Computed values

According to HSE06, Cd$_{2}$MgS$_{2}$Te (P3m1) has a calculated smallest direct gap of 1.006 eV. Measurements on unstrained HfSi2 (Cmcm) find a band gap of 0 eV (metallic, no gap). At the PBEsol level, HfSi$_{2}$ (hafnium disilicide) (P6$_{2}$22) (on the lattice of VSi2) shows a calculated band gap of 0.00 eV. At the Stillinger-Weber (force field) level, ZnCdS$_{2}$ (Pmc2$_{1}$) shows an energy of mixing from CdS and ZnS in the P63mc structure of 13.35 meV/atom. At the BEEF-vdW level, ZrTiHfS6 (Cm) shows a volume of 23.4 Å³ per atom.